{"formula": "α-alumina", "sg": "R-3c", "case": "Fe_i center, charge +1, spin 3/2, about Ci symmetry, nucleus: Al with 6 O at 1.83 to 2.03 Å, 2.82 Å from the atom with the most spin, mean of 2 alike", "xc": "r2SCAN on HSE06 geometries", "remark": "the isotropic part lacks core polarization", "isotropic ²⁷Al hyperfine coupling a [MHz]": 0.28, "axial ²⁷Al hyperfine coupling b (A∥ = a + 2b) [MHz]": 0.81}
{"formula": "wurtzite AlN", "sg": "P63mc", "case": "vacancy of Al next to interstitial H, charge -1, spin 1/2, about Cs symmetry, nucleus: Al with 4 N at 1.89 to 1.91 Å, 2.8 Å from the atom with the most spin", "xc": "DD-PBE0 on HSE06 geometries", "remark": "the isotropic part lacks core polarization", "isotropic ²⁷Al hyperfine coupling a [MHz]": 3.74, "axial ²⁷Al hyperfine coupling b (A∥ = a + 2b) [MHz]": 0.36}